At the HSE level, the Va(C)–P(Si) pair in 4H-SiC (space group P6_3mc, #186) (ground-state configuration in each charge state) (remark: it may have changed its form; not checked against measurements) shows a ΔE_form (+2% biaxial strain, (001) plane, q = -1, EF at VBM) of -338 meV.

At the DFT-LDA level, neodymium-doped GaN, hexagonal BN-like polymorph with planarity enforced, 33.3% cation-site doping (zero pressure, one Ga32Nd16N48 SQS) (remark: not checked against measurements) shows a relative energy with respect to the wurtzite phase of 290.3 meV per formula unit.

At the r²SCAN level, non-defect Si-O bond near the interface of a-InGaZnO4 covered by a-SiO2 (0.1 Å into the amorphous InGaZnO4 from interface 2, total charge 0, reaction: Si-O + H2O → Si-OH + H-O) (remark: one path at one site in one model; not checked against measurements) shows a forward energy barrier of 1.55 eV.

According to r2SCAN-D4/SMD//B3LYP-D4, the aqueous oxidation of the Si-As bond of SiH2(OH)-AsH2 (a cluster model of arsenic-doped silicon) by peracetic acid (3 additional explicit water molecules, 1 M etchant, stepwise oxidation) (remark: this method missed its lab check) has a ΔG of the reactant complex vs. separated reactants (25 °C) of 17.3 kJ mol⁻¹, a Gibbs energy of the first transition state relative to the separated reactants (As-O forms and O-O breaks, 25 °C) of 46.6 kJ/mol, a Gibbs energy of the first intermediate relative to the separated reactants (with the bond whole after the oxidant has split, 25 °C) of -233.8 kJ/mol, a Gibbs energy of the Si–O bond-forming transition state (TS2) at 25 °C measured from the reactants at infinite separation of -219.3 kJ mol⁻¹, a Gibbs energy of the second intermediate relative to the separated reactants (adduct after the oxidant has split, 25 °C) of -243.3 kJ/mol and a free energy at 25 °C of the third activated complex (cleavage of the Si-As bond) with the separated reactants taken as zero of -224.6 kJ mol⁻¹.

According to r²SCAN, an O atom (bonded to 1 In and 2 Ga; 3.89 Å from the defect) at interstitial H (charge -1; as a hydroxyl; nearest metals Zn at 2.3 Å, Ga at 2.3 Å, Ga at 2.5 Å, Ga at 2.6 Å and Zn at 2.9 Å) in InGaZnO4 in the amorphous phase (remark: not checked against measurements; a learned potential made the glass; it may ionize in a larger cell; metals trap two of the electrons, and in HSE06 such forms are almost never as stable as charge +1; without the cell's charged background, about 0.2 eV higher per unit of positive charge; with the core hole its sign may differ) has an O 1s BE shift (initial state only) vs. mean O BE of the defect-free film of 0.14 eV and a defect-induced initial-state shift in the O 1s binding energy of the same atom of -0.04 eV.

At the r2SCAN+SOC + Boltzmann transport with a constant mean free path level, SrCu2Sn2 (space group C2/m) (r2SCAN structure, axes b < c < a) (remark: the same calculation in r2SCAN missed its lab check) shows an effective carrier density derived from the magnitude of the averaged Hall coefficient at 295 K of 2.86 ×10²² cm⁻³ and a 295 K Hall mobility per nm of MFP of 1.37 cm² V⁻¹ s⁻¹.

At the RPBE on rescaled r2SCAN geometries level, a freestanding 0.46 nm thick membrane with (111) surface orientation, made of cubic Mo3Al (space group Pm-3n, #223) (7-atomic-layer slab with two Al-terminated surfaces) (remark: not checked against measurements) shows a formation energy per atom relative to the bulk compound at 0 K (chemical potential of excess atoms taken from aluminum metal) of 1.034 eV/atom and a nominal-area surface energy γ (0 K, excess atoms at the chemical potential of bulk Al metal) of 2.50 J m-2.

At the GGA-PBEsol level, HfO2:Ti (Pca2₁, Ti on 12.5% of cation sites) ((001) film, -2% biaxial strain, Hf28Ti4O64 SQS cell, single domain, axis 1 = long axis, axis 3 ∥ P (fluorite reference)) (remark: not checked against measurements) shows a piezoelectric coefficient e33 of -0.64 C m⁻², a piezoelectric coefficient e31 of -1.22 C m⁻², a piezoelectric coefficient e32 of -1.64 C m⁻², a piezoelectric coefficient e15 of -0.13 C m⁻² and a piezoelectric coefficient e24 of 0.95 C m⁻².